{"formula": "MnGa4", "sg": "Im-3m", "case": "Ag_Ga center, 1 in 32", "xc": "DFT-r2SCAN", "near-Fermi-level density of states (DOS, window half-width ≈ 0.4 eV) [states/eV per atom]": 0.241, "cell spin magnetic moment [μB]": 0.000, "maximum atom-resolved spin moment [μB]": 1.939}